Calculated properties

DFT-r2SCAN predicts that Sn2RuZr6 in P-62m, no. 189 has an absorption of a small sphere in water (400 to 700 nm) of 15 μm²/μm³ and an absorption of a small sphere in water (700 to 1350 nm) of 5.3 μm²/μm³.
DFT-r2SCAN gives La2PdPtCu in P21/m an absorption of a small sphere in water (400 to 700 nm) of 17 μm²/μm³ and an absorption of a small sphere in water (700 to 1350 nm) of 6.7 μm²/μm³.
DFT-r2SCAN predicts that V6Si5 in Ibam, no. 72 has an absorption of a small sphere in water (400 to 700 nm) of 14 μm²/μm³ and an absorption of a small sphere in water (700 to 1350 nm) of 4.8 μm²/μm³.
DFT-r2SCAN gives GaZnPtRh in F-43m, no. 216 an absorption of a small sphere in water (400 to 700 nm) of 19 μm²/μm³ and an absorption of a small sphere in water (700 to 1350 nm) of 7.6 μm²/μm³.